SiSn (space group Cm) / PET-OMat-S (machine-learned potential) / volume 27.5 Å³/atom
monoclinic Ag₃Tl₃Te₅Se (space group Cm) / PET-MAD-S 1.6 (machine-learned potential) / volume 27.6 Å³/atom
monoclinic MgFe₂O₃ (space group C2/m) / HSE06 hybrid DFT (remark: not the ground state; doubtful) / volume 9.8 Å³/atom
Ca3AlN (space group Pm-3m) / DFT (PBEsol) / volume 22.8 Å³/atom
HfNb2O4 (space group I41/amd) / r2SCAN meta-GGA / volume 11.1 Å³/atom
orthorhombic ZrGaInAl (space group Pmmm) / r2SCAN meta-GGA / volume 18.9 Å³/atom
rhombohedral SrAuNiZn (space group R3m) / MACE-MPA-0 (machine-learned potential) / volume 22.4 Å³/atom
Si4GeSn3 (space group P2), +1.2% uniaxial strain along [001] / DFT (PBEsol) / volume 25.4 Å³/atom
tetragonal In₅P₄Sb (space group I4̄m2) / LC-ωPBE / volume 26.0 Å³/atom
trigonal GeSi₅C₅Sn (space group P3m1), at 10 GPa / PET-MAD-S 1.6 (machine-learned potential) / volume 12.0 Å³/atom
tetragonal Cu₅Ni (space group P4/mmm) / DFT (PBEsol) / volume 11.1 Å³/atom
tetragonal InGa₄Sb₅ (space group I4̄m2) / r2SCAN meta-GGA / volume 30.1 Å³/atom